Computed values

## CsLuCl4 in R-3m
HSE06@PBE results
calculated E_gap: 6.34 eV

## antimony tritelluride, sheet, uniaxial strain of -1.6% parallel to the shortest primitive vector
HSE06@PBE results
electron affinity: 4.08 eV

## 27R-carborundum, +1% (0001) biaxial strain
LAK results
m_e*: 0.40 mₑ
lab value: unstrained SiC (α, wurtzite, P63mc): electron mass = 0.6 m_e

## 18R-zinc(II) sulfide in R3m
DFT (LDA) results
calculated E_gap: 2.40 eV
lab value: ZnS (phase not stated): band gap = 3.6 eV (bulk)